Task: estimate the PBEsol result for CoRu5Sn6 (C2/m).
Answer: minimum first-shell coordination distance d_min of Ru 2.622 angstrom and longest center-to-vertex distance in the Ru coordination polyhedron 2.868 angstrom

Q: What does r2SCAN give for Ge2Ni3Ru3Si2 (Cm, no. 8)?
A: The minimum first-shell coordination distance d_min of Ru is 2.392 angstrom and the longest center-to-vertex distance in the Ru coordination polyhedron is 3.227 angstrom.